DFT results

Compound & Symmetry & Case & Method & Result & observed \\
\hline
Mo$_5$WY$_6$O$_{18}$ & P2$_1$, No. 4 & - & r2SCAN+U & volumetric mass density 6.64 g/cm³ & - \\
Ba2RhH6 & I4/mmm & - & DFT (r2SCAN) & volumetric mass density 4.93 g/cm³; decomposition energy ΔE$_d$ (compound minus competing phases) 24 meV/atom; crystal binding energy relative to isolated atoms 3.24 eV atom⁻¹; D(E$_F$) 0.08 per eV per atom & - \\
Pd$_2$NiNb & I4/mmm, No. 139 & - & DFT (r2SCAN) & volumetric mass density 10.60 g/cm³; decomposition energy ΔE$_d$ (compound minus competing phases) 45 meV/atom; crystal binding energy relative to isolated atoms 5.16 eV atom⁻¹; D(E$_F$) 0.45 per eV per atom & - \\
Pt$_6$Mn$_{13}$Sb$_{13}$ & R3, No. 146 & - & DFT (r2SCAN) & volumetric mass density 8.35 g/cm³; decomposition energy ΔE$_d$ (compound minus competing phases) 81 meV/atom; crystal binding energy relative to isolated atoms 3.77 eV atom⁻¹; D(E$_F$) 0.27 per eV per atom & - \\
CrNa$_2$Ge$_8$Te$_{11}$ & P1, No. 1 & - & DFT (r2SCAN) & volumetric mass density 5.71 g/cm³; decomposition energy ΔE$_d$ (compound minus competing phases) 84 meV/atom; crystal binding energy relative to isolated atoms 3.00 eV atom⁻¹; D(E$_F$) 0.32 per eV per atom & - \\
ZnCu$_2$Ge$_5$P$_8$ & P$\bar{4}$, No. 81 & - & DFT (r2SCAN) & volumetric mass density 4.32 g/cm³; decomposition energy ΔE$_d$ (compound minus competing phases) 11 meV/atom; crystal binding energy relative to isolated atoms 3.65 eV atom⁻¹; D(E$_F$) 0.00 per eV per atom & - \\
Nb$_2$TiS$_9$ & P2$_1$/m, No. 11 & - & r2SCAN+rVV10 & volumetric mass density 3.81 g/cm³; decomposition energy ΔE$_d$ (compound minus competing phases) 6 meV/atom; crystal binding energy relative to isolated atoms 4.88 eV atom⁻¹ & - \\
PaPrO$_4$ & Pbcm, No. 57 & - & DFT (r2SCAN) & volumetric mass density 8.04 g/cm³; decomposition energy ΔE$_d$ (compound minus competing phases) 195 meV/atom & - \\
Y3NiAlO7 & P63 & - & r2SCAN+U & volumetric mass density 5.34 g/cm³; decomposition energy ΔE$_d$ (compound minus competing phases) 69 meV/atom & - \\
Ag$_6$Si$_2$O$_7$ (silver pyrosilicate) & C2/m, No. 12 & - & DFT (r2SCAN) & volumetric mass density 6.35 g/cm³; decomposition energy ΔE$_d$ (compound minus competing phases) 23 meV/atom; crystal binding energy relative to isolated atoms 4.38 eV atom⁻¹ & Ag6Si2O7 (monoclinic, P2/c): density = 6.58 g/cm³ (single crystal) \\
CoMn$_2$ & I4/mmm, No. 139 & - & DFT (r2SCAN) & volumetric mass density 7.43 g/cm³; decomposition energy ΔE$_d$ (compound minus competing phases) -81 meV/atom; crystal binding energy relative to isolated atoms 3.94 eV atom⁻¹; D(E$_F$) 0.15 per eV per atom & - \\
RhLaAsO & P4/nmm, No. 129 & - & DFT (r2SCAN) & volumetric mass density 7.56 g/cm³; decomposition energy ΔE$_d$ (compound minus competing phases) -98 meV/atom; crystal binding energy relative to isolated atoms 5.94 eV atom⁻¹; D(E$_F$) 0.38 per eV per atom & - \\
MgTe (magnesium telluride) & P4/nmm, No. 129 & - & r2SCAN+rVV10 & volumetric mass density 4.01 g/cm³; decomposition energy ΔE$_d$ (compound minus competing phases) 96 meV/atom; crystal binding energy relative to isolated atoms 3.09 eV atom⁻¹ & MgTe (phase not stated): cohesive energy = 2.86 eV per atom (heats of formation); MgTe (wurtzite, P63mc): density = 3.85 g/cm³ \\
half-Heusler IrZrSb & - & - & r2SCAN+rVV10 & volumetric mass density 10.70 g/cm³; decomposition energy ΔE$_d$ (compound minus competing phases) -329 meV/atom; crystal binding energy relative to isolated atoms 6.51 eV atom⁻¹ & - \\
ordered PtIn$_{0.5}$Ga$_{0.5}$ & Pmmn, No. 59 & - & DFT (r2SCAN) & volumetric mass density 12.99 g/cm³; decomposition energy ΔE$_d$ (compound minus competing phases) -16 meV/atom; crystal binding energy relative to isolated atoms 4.83 eV atom⁻¹; D(E$_F$) 0.27 per eV per atom & - \\
Zr$_4$Ba$_3$RbO$_{12}$ & Im$\bar{3}$m, No. 229 & - & DFT (r2SCAN) & volumetric mass density 5.86 g/cm³; decomposition energy ΔE$_d$ (compound minus competing phases) 34 meV/atom; crystal binding energy relative to isolated atoms 6.53 eV atom⁻¹; D(E$_F$) 0.33 per eV per atom & - \\
YCa$_4$Te$_5$ & I4/mmm, No. 139 & - & r2SCAN+rVV10 & volumetric mass density 4.73 g/cm³; decomposition energy ΔE$_d$ (compound minus competing phases) 15 meV/atom; crystal binding energy relative to isolated atoms 4.40 eV atom⁻¹; D(E$_F$) 0.19 per eV per atom & - \\
Mg$_3$Se$_2$S & Cmc2$_1$, No. 36 & - & r2SCAN+rVV10 & volumetric mass density 2.93 g/cm³; decomposition energy ΔE$_d$ (compound minus competing phases) 31 meV/atom; crystal binding energy relative to isolated atoms 3.84 eV atom⁻¹ & - \\
TiLi$_5$N$_3$ & Pmm2, No. 25 & treated as non-magnetic & DFT (r2SCAN) & volumetric mass density 2.37 g/cm³; crystal binding energy relative to isolated atoms 3.88 eV atom⁻¹ & TiLi5N3 (cubic, Ia-3): density = 2.3 g/cm³ \\
EuMgHg10Se4S8 & P1 & - & r2SCAN+rVV10 & volumetric mass density 7.33 g/cm³; decomposition energy ΔE$_d$ (compound minus competing phases) 82 meV/atom; crystal binding energy relative to isolated atoms 2.44 eV atom⁻¹ & - \\
Pd$_3$Th & R$\bar{3}$m, No. 166 & - & DFT (r2SCAN) & volumetric mass density 12.36 g/cm³; decomposition energy ΔE$_d$ (compound minus competing phases) -99 meV/atom; crystal binding energy relative to isolated atoms 5.51 eV atom⁻¹; D(E$_F$) 0.22 per eV per atom & - \\
Y7GeSi8O27N & P1 & - & PBE0 & volumetric mass density 4.11 g/cm³; decomposition energy ΔE$_d$ (compound minus competing phases) 68 meV/atom & - \\
Ga$_{15}$V$_{48}$BC$_{16}$ & Amm2, No. 38 & treated as non-magnetic & DFT (r2SCAN) & volumetric mass density 6.47 g/cm³; crystal binding energy relative to isolated atoms 5.42 eV atom⁻¹; D(E$_F$) 0.556 per eV per atom & - \\
Hg2Mo3I7Br & P-1 & - & r2SCAN+rVV10 & volumetric mass density 6.33 g/cm³; decomposition energy ΔE$_d$ (compound minus competing phases) 10 meV/atom; crystal binding energy relative to isolated atoms 2.82 eV atom⁻¹ & - \\